Computed values

[r2SCAN meta-GGA] amorphous In-Ga-Zn oxide (In:Ga:Zn = 1:1:4), O atom (bonded to 1 In and 3 Zn at 1.92 to 2.19 Å) (the higher in coupling of 2 such), defect-free, quenched sample 3 (remark: such values missed their lab check; a learned potential made the glass): quadrupole coupling C_Q of ¹⁷O = 3.58 MHz, field-gradient asymmetry η = 0.45
[LAK on r2SCAN geometries] amorphous In-Zn oxide (In:Zn = 5:1), O atom (bonded to 3 In and 1 Zn; 3.75 Å from the defect) at interstitial H (charge -1; as a hydroxyl; nearest metals In at 2.7 Å, In at 2.8 Å, In at 2.8 Å, In at 2.8 Å and In at 2.9 Å) (remark: such values missed their lab check; a learned potential made the glass; metals trap two of the electrons, and in HSE06 such forms are almost never as stable as charge +1; includes a lasting rearrangement of the glass; the sign means little, as η is near 1): quadrupole coupling C_Q of ¹⁷O = 3.07 MHz
[r2SCAN on HSE06 geometries] alpha-Al₂O₃ (R-3c, no. 167), point defect Wᵢ, charge +1, spin 1/2, about Ci symmetry, nucleus: Al with 6 O at 1.83 to 1.98 Å, 3.68 Å from the atom with the most spin, mean of 2 alike (remark: the isotropic part lacks core polarization): isotropic ²⁷Al hyperfine coupling a = 10.5 MHz, axial ²⁷Al hyperfine coupling b (A∥ = a + 2b) = 0.85 MHz
[scalar-relativistic r2SCAN] two-atom system of uncharged K and Rh in free space, most stable electronic state found within the spin-unrestricted approach: net number of unpaired spins (1.2 Å apart) = 0.00, net number of unpaired spins (1.3 Å apart) = 0.00, net number of unpaired spins (1.4 Å apart) = 0.00, net number of unpaired spins (1.5 Å apart) = 0.00, net number of unpaired spins (1.6 Å apart) = 0.00, net number of unpaired spins (1.8 Å apart) = 0.00
[PBEsol on HSE06 geometries] diamond cubic Si, v_Si–Te_Si, charge +1, spin 1/2, about Cs symmetry, nucleus: Te with 3 Si at 2.59 to 2.60 Å, part of the defect, 3.74 Å from the atom with the most spin: net spin on the atom (in its Voronoi cell) = 0.012 electrons
[ωB97M-V/SMD//B3LYP-D4 with 12 explicit outer waters] aqueous [Ru(C3H4N2)(H2O)5]²⁺, octahedral, singlet, ligand bound by 1 ring N, protonated at ring N; ligand, in any protonation state: pyrazole: total intrinsic atomic orbital charge on the outer waters = 0.52 e
[HSE06 ΔSCF on r2SCAN+rVV10 geometries] (111)-oriented bixbyite Y₂O₃ with a bare surface, surface Y atom (bonded to 5 O, and to Cl of the adsorbate; 1.1 Å below the adsorbate-free surface's top heavy atom) beside reacted MoO2Cl2 (split into ClMoO2 (on O and Y) and Cl (on Y)), 0.52 nm⁻² coverage (remark: its lab check passed, but had no case like this; other products may be lower; less sure for a transition metal in a compound): core-level Y 3d5/2 binding-energy shift (relative to the substrate's own line) = 0.78 eV
[rev-vdW-DF2//r2SCAN+rVV10] a-HfO₂ with 6.7 OH/nm², reaction O-H* + HfCl4 → O-HfCl3* + HCl (first ligand exchange), 1.19 nm² simulation cell (remark: r2SCAN+rVV10 missed its lab check on barriers; one patch of a glass that a learned potential made): activation barrier (from the adsorbed state) = 1.03 eV, transition-state energy (relative to the separated reactants) = -1.33 eV, reverse barrier (from the adsorbed products) = 0.20 eV, overall barrier (largest rise from any state to a later one, desorption included) = 1.14 eV